Computed values

a free-standing (110) film of 10 cation layers cut from polar orthorhombic (Pca21) ZrO2, polar axis c, bare by r2SCAN+rVV10 (remark: not checked against measurements) → ⟨d_bond⟩ in cation layer 1 from the surface (both faces averaged) 2.075 Å, ⟨d_bond⟩ in cation layer 2 from the surface (both faces averaged) 2.143 Å, ⟨d_bond⟩ in cation layer 3 from the surface (both faces averaged) 2.144 Å, ⟨d_bond⟩ in cation layer 4 from the surface (both faces averaged) 2.148 Å, ⟨d_bond⟩ in cation layer 5 from the surface (both faces averaged) 2.148 Å
vacuum-separated Hf0.5Zr0.5O2 (101) slab containing 6 cation planes and constructed from the tetragonal structure (space group P42/nmc), indexed on a 3.6 × 3.6 × 5.2 Å cell, Hf and Zr in alternate planes, bare by r2SCAN+rVV10 (remark: not checked against measurements) → ⟨d_bond⟩ in cation layer 1 from the surface (both faces averaged) 2.159 Å, ⟨d_bond⟩ in cation layer 2 from the surface (both faces averaged) 2.155 Å, ⟨d_bond⟩ in cation layer 3 from the surface (both faces averaged) 2.155 Å